First-principles data

Within r2SCAN, the (10-12) surface of HfCuGa (P63mc) is found to have a surface energy of 1.92 J/m².
Within r2SCAN, Na8As2Te (R-3m, No. 166) is found to have a formation energy of -0.70 eV per atom.
Within r2SCAN, the (105) surface plane of MgTi4Co5 (P4/mmm, No. 123) is found to have a work function of 4.26 eV.
Zr3Fe4Ge4 (Immm, No. 71) was studied in r2SCAN, where its volume equals 15.7 Å³ per atom.